First-principles data

Crystal; System; Functional; Remark; Result
low quartz (silicon dioxide); Zr substituting for Si adjacent to a H interstitial, charge 0, spin 1/2, about C1 symmetry, nucleus: O with 2 Si at 1.61 to 1.62 Å, 3.47 Å from the atom with the most spin; HSE; this charge is never the stable one; "isotropic ¹⁷O hyperfine coupling a -47.4 MHz; axial ¹⁷O hyperfine coupling b (A∥ = a + 2b) -2.06 MHz; quadrupole coupling eQVzz/h of ¹⁷O -5.48 MHz; field-gradient asymmetry η 0.18; net spin on the atom (in its Voronoi cell) 0.043 electrons; net s spin on the atom (in its PAW sphere) 0.005 electrons"
corundum (aluminium oxide); Ge substituting for Al adjacent to a H interstitial, charge +1, spin 1/2, about C1 symmetry, nucleus: O with 3 Al at 1.84 to 1.96 Å and 1 Ge at 1.94 Å, 1.94 Å from the atom with the most spin; DD-PBE0 on HSE06 geometries; this charge is never the stable one; "isotropic ¹⁷O hyperfine coupling a -147 MHz; axial ¹⁷O hyperfine coupling b (A∥ = a + 2b) -20.8 MHz; quadrupole coupling eQVzz/h of ¹⁷O 2.94 MHz; net spin on the atom (in its Voronoi cell) 0.125 electrons"
m-hafnium dioxide; B substituting for Hf, charge +1, spin 1, about C1 symmetry, nucleus: O with 3 Hf at 2.21 to 2.28 Å and 2 O at 2.51 to 2.53 Å, with the most spin; HSE; a lower, rearranged state exists; "isotropic ¹⁷O hyperfine coupling a -24.7 MHz; axial ¹⁷O hyperfine coupling b (A∥ = a + 2b) -62.7 MHz; quadrupole coupling eQVzz/h of ¹⁷O -14.4 MHz; field-gradient asymmetry η 0.07; net spin on the atom (in its Voronoi cell) 0.848 electrons; net s spin on the atom (in its PAW sphere) 0.012 electrons"
baddeleyite (zirconium oxide); Zr self-interstitial, charge -1, spin 1/2, about C1 symmetry, nucleus: O with 4 Zr at 2.14 to 2.26 Å, 2.15 Å from the atom with the most spin; r2SCAN on HSE06 geometries; in a test radical the isotropic part was over 25% off the all-electron value; "isotropic ¹⁷O hyperfine coupling a -6.38 MHz; axial ¹⁷O hyperfine coupling b (A∥ = a + 2b) -2.20 MHz"